Computed values

* Co4HfMg2Si4 in I4/mmm, #139: DFT-PBEsol density 6.36 g/cm³, states at Fermi level 0.21 per eV per atom